Simulation summary

At the DFT-HSE06 level, a Ga vacancy with 2 added H near the amorphous Al$_{2}$O$_{3}$/amorphous InGaZnO$_{4}$ interface (a-InGaZnO$_{4}$ side of interface 1, d = 2.2 Å) (remark: one site in one model; a metastable level; the glass itself may hold the carrier; includes a wider rearrangement of the stack; a broken-symmetry spin state; this method missed its lab check) shows an ε(+4/+3) − E$_{VBM}$, a-InGaZnO$_{4}$ of 0.34 eV. At the DFT-r2SCAN level, wurtzite AlN with B on 4.17% of the cation sites and Lu on 4.17% of the cation sites (stress-free, one quasi-random Al44B2Lu2N48 cell, lowest unconstrained path found for polarization reversal in 48 formula units) (remark: not checked against measurements) shows a ferroelectric switching barrier of 76.7 meV per formula unit. At the DFT-r2SCAN level, an O atom (bonded to 3 Ga; 3.56 Å from the defect) at an O vacancy holding two H (charge +2; as one H on metal and a hydroxyl; the missing O was bonded to 1 In and 2 Ga; nearest metals Ga at 1.8 Å, Ga at 1.9 Å, In at 2.5 Å, Ga at 3.2 Å and Ga at 3.6 Å) in a-In-Ga-O (cation ratio In:Ga = 1:5) (remark: such values missed their lab check; a learned potential made the glass) shows a NQCC C_Q for ¹⁷O of 5.48 MHz and a η$_{Q}$ of 0.46. At the DFT-HSE06 level, an O vacancy with 2 N in place of 2 O beside it near the interface of amorphous HfO2 on amorphous InGa3Zn2O8 (0.7 Å into the amorphous InGa3Zn2O8 from interface 1) (remark: one site in one model; the glass itself may hold the carrier; involves a charge at which two N have bonded as N2 or its anion; the defect moves or rebonds away from this site; a nearby site is lower; a lower state of another sort isn't counted; includes a wider rearrangement of the stack; this method missed its lab check) shows an ε(+6/0) − E$_{VBM}$, a-InGa$_{3}$Zn$_{2}$O$_{8}$ of 2.65 eV. According to PBEsol on HSE06 geometries, a fluorine dopant on an oxygen site complexed with fluorine at an interstitial site in m-zirconium oxide (charge +1, spin 1/2, on the O site with 3 Zr at a mean 2.09 Å, about C1 symmetry, nucleus: F with 3 Zr at 2.23 to 2.25 Å, 1 F at 2.24 Å and 3 O at 2.44 to 2.54 Å, part of the defect, 3.53 Å from the atom with the most spin) has an atomic spin population (Voronoi partitioning) of 0.002 electrons. At the RPBE//rev-vdW-DF2 level, the reaction Ir(CH2CHCH2)3* → Ir(CH2CHCH2)2(CH2CCH2)* + H* on Ir(111) precovered with 5.6 CO per nm² (1.61 nm² cell) (remark: the barrier may be too low, as DFT didn't follow the whole path; any barrier to entering the layer is left out) shows a saddle-point energy with respect to the gaseous reactant of 1.63 eV. According to RPBE//rev-vdW-DF2, CH$_{3}$O on the (211) surface of rhodium precovered with 9.4 CO species per nm² (lateral cell area: 1.07 nm²) (remark: the same calculation in rev-vdW-DF2 missed its lab check on clean surfaces) has an energy of formation from CH$_{4}$(g), H$_{2}$O(g) and H$_{2}$(g) of 2.20 eV and a change in E$_{ads}$ with respect to the pristine surface (positive = less strongly bound) of 1.10 eV. At the rev-vdW-DF2//r2SCAN+rVV10 level, the reaction H2O(g) → O(surface) + H2(g) on diamond(111), with one H on each top C atom, after adsorbing 18.3 O per nm² (A = 0.88 nm² per surface cell) (remark: r2SCAN+rVV10 missed its lab check on metals) shows an integral reaction energy at this coverage, averaged from zero coverage of 0.96 eV. At the RPBE//r2SCAN+rVV10 level, the etch step (*Ge)(*GeH)GeBr2 + Br(g) → (*Ge)GeBr3 + *GeH• (Br• breaking the Ge-Ge chain bond; once the site has reacted with 1 HBr) on Ge(110) with every top Ge atom bearing a single H (A = 1.36 nm² per surface cell) (remark: not checked against measurements; other bonds change too; without the halogen atom's spin-orbit coupling) shows a reaction energy with the separated reactants as the zero of energy of -2.15 eV. According to RPBE at r2SCAN's lattice, a carbon dopant on an oxygen site complexed with a fluorine dopant on an oxygen site in alpha-aluminium oxide (charge -3, C1 symmetry, local vibrational mode: the highest of 2) (remark: its lab check passed, but had no case like this) has a harmonic frequency calculated in the 80-atom host supercell with one k-point of 1006 cm^-1. At the DFT-r2SCAN level, ruthenium segregated at the Rh(111)∥Ti(0001) coincidence interface (solute coverage 1 atom per 1.00 nm², 16:13 coincidence cell, 13.9° rotation, Ti strained 1.6% and 1.6%) (remark: not checked against measurements; an idealized interface, with no sites tried inside the Ti; a lower structure may exist; the conductor would break within itself first) shows a solute segregation energy to the free Rh fracture surface relative to a substitutional site in bulk Rh (negative if bound) of -0.11 eV. According to DD-r2SCAN, a lithium dopant on a gallium site complexed with the oxygen vacancy in beta-gallia [C2/m] (mean bond lengths 1.84 Å to the 4 O neighbours of the Ga site and 1.91 Å to the 3 Ga neighbours of the O site, net magnetization 2 μB at charge +2 and 1 μB at charge +1) (remark: such values missed their lab check) has a vertical PL energy, conduction band electron captured by the defect at q = +2 of 2.66 eV and a vertical photoionisation energy for electron release from charge state +1 of 5.43 eV. At the r2SCAN with HSE06 band edges level, titanium at an interstitial site in cubic ordered Ga$_{0.875}$Al$_{0.125}$As [F$\bar{4}$3m] (ordered alloy) (remark: a lower state may be missing; such peaks were too low in GaN) shows a vertical emission energy for radiative electron capture by the +2 state of 0.89 eV. At the HSE06 (partly with r2SCAN force constants) + T-matrix and Boltzmann transport level, interstitial Au in wurtzite AlN [P63mc] (charge +1, no free-carrier scattering, averaged over directions) (remark: the same calculation in r2SCAN missed its lab check on dopants that give free carriers; the defect's scattering is probably a little low; rough, as it's largely extrapolated to long waves; rough, as an atom is too loosely held to be harmonic) shows a lattice thermal conductivity (LTC) with 1 × 10^21 defects/cm^3 at room temperature of 17.9 W/mK. At the level of a collision-limit estimate on CCSD(T)//PBE0-D3(BJ), the gas-phase reaction RhCl2 → RhCl + Cl (remark: not checked against measurements; spin-orbit coupling is treated only roughly; the program warned about an electronic state) shows an upper-bound log10 k(p→∞) at 200 °C, with k in s⁻¹ of -17.4, an upper-bound log10 k(p→∞) at 300 °C, with k in s⁻¹ of -11.5 and an upper-bound log10 k(p→∞) at 400 °C, with k in s⁻¹ of -7.3. According to r2SCAN + T-matrix and Boltzmann transport, a silicon dopant on an indium site in indium mononitride (+1 charge state, 1 × 10²⁰ defects per cm³, excluding phonon scattering by free carriers) (remark: this method missed its lab check on dopants that give free carriers; the defect's scattering is probably a little low) has a mean inverse phonon lifetime at 0.5 THz from defect-induced force-constant changes alone of 0.013 ns⁻¹, a mean inverse phonon lifetime at 1 THz from defect-induced force-constant changes alone of 0.20 ns⁻¹, a mean inverse phonon lifetime at 1.5 THz from defect-induced force-constant changes alone of 1.1 ns⁻¹, a mean inverse phonon lifetime at 2 THz from defect-induced force-constant changes alone of 4.4 ns⁻¹, a mean inverse phonon lifetime at 3 THz from defect-induced force-constant changes alone of 35 ns⁻¹ and a mean inverse phonon lifetime at 4 THz from defect-induced force-constant changes alone of 55 ns⁻¹. According to r2SCAN+rVV10, the reaction Ta-N + NH3 → Ta-NH2 + H-N of one molecule with one Ta-N bond in non-crystalline Ta$_{3}$N$_{5}$ (transition state, at a typical 2.04 Å Ta–N bond, attacked Ta bonded to 6 N, leaving N to 4 Ta at 99°, 112° and 127° to the bond) (remark: a learned potential made the glass; other bonds change too; the attacked bond doesn't fully break) has a wavenumber of the imaginary mode with the remaining glass immobilised of 916 cm^-1, a distance between the attacked Ta and the leaving N of 2.16 Å, a r(Ta_attacked–N_molecule) of 2.52 Å, a d(N_molecule–H_transferred) of 1.40 Å and a distance of the transferred hydrogen atom from the leaving nitrogen atom of 1.19 Å. At the ωB97M-V/SMD//B3LYP-D4 level, acidic Si–O hydrolysis (cluster: Si(OSiH$_{3}$)F$_{2}$-OSiH$_{3}$, model for: SiO$_{2}$, etchant: aq. H$_{3}$O⁺) (4 additional explicit H₂O, etchant at 1 mol L⁻¹, associative reaction path) (remark: this method missed its lab check; probably too high, as the hydronium must stay beside the bond) shows a G(reactant complex) − G(separated reactants) at 25 °C of 29.9 kJ/mol, a first transition-state free energy referenced to the reactants at infinite separation (silicon–oxygen bond formation, 25 °C) of 61.7 kJ/mol, a Gibbs free energy at 25 °C of adduct intermediate Int1 referenced to the infinitely separated reactants of 52.4 kJ/mol, a G(TS2, 2 H transfers) − G(separated reactants) at 25 °C of 65.1 kJ/mol, a Gibbs free energy change from the separated reactants to the second intermediate, an adduct, at 25 °C of 56.7 kJ/mol and a Gibbs free energy of TS3 (Si-O bond cleavage) relative to the separated reactants at 25 °C of 62.9 kJ/mol. According to DFT-HSE06, indium at a substitutional site complexed with platinum at a substitutional site in elemental silicon (lowest-energy configuration for each charge state) has a min eig(P$_{ij}$), elastic dipole tensor, q = +1, E$_{F}$ − E$_{VBM}$ = 0 (positive for expansion) of 4.7 eV, a middle principal elastic dipole moment at charge +1, Fermi level at VBM (sign convention: positive expands the crystal) of 7.1 eV and a largest elastic dipole eigenvalue at charge +1, Fermi energy at the valence-band maximum (positive if the lattice expands) of 7.1 eV. At the r2SCAN+rVV10 with HSE06 band edges level, an arsenic dopant on a sulfur site in stibnite antimony(III) sulfide [Pnma] (4c Wyckoff site, 3 Sb neighbors, mean distance 2.72 Å) (remark: a further charge may be stable; this method missed its lab check) shows a most positive thermodynamically stable charge state of 5 e and a minimum stable charge state of -1 e. At the LAK on r2SCAN geometries level, a Zn atom (bonded to 4 O; 3.90 Å from the defect) at an O vacancy holding one H (charge +1; as H on metal; the missing O was bonded to 2 Ga and 1 Zn; nearest metals Ga at 1.7 Å, Zn at 2.1 Å, Ga at 2.4 Å, Zn at 3.5 Å and Zn at 3.6 Å) in amorphous In-Ga-Zn oxide (In:Ga:Zn = 1:1:2) (remark: such values missed their lab check; a learned potential made the glass) shows a nuclear quadrupole coupling constant C_Q of ⁶⁷Zn of -15.1 MHz. At the harmonic transition-state theory on rev-vdW-DF2 level, the reaction MoHCp(CO)3* + O* → MoH(cyclo[CCHCHCHCH])(CO)3* + OH* on Mo(110) (remark: this method missed its lab check on barriers; an adsorbate's ring lies on the surface, and has nearly left its metal; a much lower path may exist) shows a log10(k$_{rev}$/s⁻¹) at 300 °C, per site at unit coverages of -3.9. At the DFT-HSE06 level, Si on C's site next to interstitial O in 4H-SiC [P63mc] (4H polytype, charge -1, spin 1/2, on the hexagonal site of C, about Cs symmetry, nucleus: C with 4 Si at 1.88 to 1.89 Å, 3.22 Å from the atom with the most spin) (remark: this charge is never the stable one) shows an A(¹³C) principal value (smallest in magnitude) of 26.4 MHz, a principal ¹³C hyperfine coupling constant of intermediate magnitude of 26.6 MHz, a largest-magnitude principal value of the ¹³C hyperfine tensor of 39.1 MHz and a core spin-polarisation contribution to the ¹³C Fermi contact term of -3.67 MHz. According to DFT-HSE06, a tungsten dopant on a hafnium site complexed with a native oxygen interstitial in m-hafnium dioxide (charge -1, spin 1/2, about C1 symmetry, nucleus: O with 1 W at 2.05 Å, 2 Hf at 2.06 to 2.09 Å and 1 O at 2.33 Å, 2.05 Å from the atom with the most spin) has a ¹⁷O HFC principal value A$_{ii}$ (lowest in magnitude) of 0.94 MHz, a ¹⁷O principal hyperfine coupling constant (middle by magnitude) of 4.54 MHz, a ¹⁷O principal hyperfine coupling constant (largest in magnitude) of -8.24 MHz and a core correction A$_{1c}$ to the ¹⁷O Fermi-contact hyperfine coupling of 0.43 MHz. According to a mean-field microkinetic model on optB88-vdW//rev-vdW-DF2 (worse than guessing on published processes), thermal ALD of Cu on Cu(111) from [CuCl]3, then Si2H6 (doses: 10 Pa for 2 s then 100 Pa for 10 s, with 5 s purges) (remark: this model missed its lab check; growth may be false or begin too cold, as the functionals may put it too far downhill; some by-products' volatility is assumed; unlimited, CVD-like growth from an endless supply of gas; growth counts as unlimited only by its amount, and may be saturated) has a net growth per cycle of copper at a deposition temperature of 200 °C of 38 atoms/nm², a net growth per cycle of copper at a deposition temperature of 300 °C of 43 atoms/nm² and a net growth per cycle of copper at a deposition temperature of 400 °C of 42 atoms/nm². At the one-shot HSE06 on r2SCAN+rVV10 orbitals and geometries level, a free-standing (001) film of 6 cation layers cut from monoclinic (P21/c) Hf0.5Zr0.5O2 (Hf and Zr in alternate planes, 2×1 cell, bare, doped with 1 Y for Hf and 1 interstitial H per 53 Å² cell, dopants in the outermost cation layer at the face with the lower vacuum level before doping) (remark: the same calculation in r2SCAN+rVV10 missed its lab check) shows a dopant segregation energy E$_{seg}$ referenced to the film's middle layers (negative when segregation is favoured) of -1.749 eV per Y. According to DD-PBE0 on HSE06 geometries, a molybdenum dopant on an indium site complexed with the indium vacancy in bixbyite indium sesquioxide (charge +1, spin 1/2, on the In site with 6 O at a mean 2.18 Å and the In site with 6 O at a mean 2.19 Å, about C1 symmetry, nucleus: Mo with 6 O at 1.75 to 2.20 Å, part of the defect, 5.45 Å from the atom with the most spin) (remark: this charge is never the stable one) has an atomic spin population (Voronoi partitioning) of 0.000 electrons. According to DFT-HSE06, an interstitial H defect in the near-interface region of an Al$_{2}$O$_{3}$/4H-SiC(0001) stack (Al$_{2}$O$_{3}$/4H-SiC(000$\bar{1}$) C-face interface 2, 4.6 Å into the amorphous Al$_{2}$O$_{3}$, neighbours 1 O at q = +1 and 1 O at q = -1) (remark: one site in one model; includes a wider rearrangement of the stack; involves a charge that breaks a bond of the interface's own; the H stays a proton, with its electrons on the stack's own atoms; not converged with the cell's size; its depth differs with its charge; this method missed its lab check; includes rebonding) has a 1D configuration coordinate offset ΔQ, charge states +1/-1 of 13.3 amu^½ Å. According to rev-vdW-DF2, the transition state for diffusion of C into the Si/Ti-terminated TiSi(210) surface (axes b < c < a, 1.0 C atoms/nm², between its most stable site on the surface and that up to 2.15 Å deep) has a z(C) − z(top atoms of clean surface) of -0.43 Å, a nearest-neighbor C–Si distance of 1.91 Å, a nearest-neighbor C–Ti distance of 1.94 Å and a QTAIM charge of C of -1.98 e. At the DFT-PBEsol level, interstitial vanadium (V, which isn't a vacancy) in CaF2 [Fm-3m] (in the lowest form on its migration path) (remark: depends on the cell's size; not checked against measurements) shows a trace of the relaxation volume tensor for q = +2, E$_{F}$ at the VBM of 21.2 Å3 and a trace of the relaxation volume tensor for q = +2, E$_{F}$ at the CBM of 42.8 Å3. At the r2SCAN+rVV10 level, the etch step (*O)SiF3 + HF(g) + HF(g) → *OH + HF(g) + SiF4(g) (HF breaking the last Si-O back bond, with a second HF as the proton's relay; once the site has reacted with 1 HF) on OH-covered SiO$_{2}$ (0001) surface (α-quartz model) with 9.7 silanediol-type hydroxyls per nm², counted as OH (A = 1.44 nm² per surface cell) (remark: this method missed its lab check on barriers; a higher saddle may lie on the way; other bonds change too; the saddle covers only a later part of the step) shows an intrinsic activation energy (relative to the adsorbed reactant) of 0.81 eV, an energy of the TS referenced to the separated reactants of -0.36 eV and an effective activation energy E$_{a}$,eff (largest uphill climb from any state to a later one, desorption included) of 0.96 eV. According to DFT-r2SCAN, bulk InSb (F-43m) in which 3.12% of the antimony sites are occupied by carbon (impurity density 4.5×10²⁰ cm⁻³) (regular array of uncharged dopant atoms, r2SCAN+rVV10-optimized cell of the undoped host, spin-orbit effects omitted) (remark: not checked against measurements) has a band velocity at the Fermi surface normalized to the undoped band's (corrected for the dopant array's band folding) of 0.96, an unfolded-band spectral weight at k$_{F}$ of 93 %, a C character of the band at the Fermi surface of 0.8 % and a band weight on replaced host atom (undoped, at FS) of 2.5 %.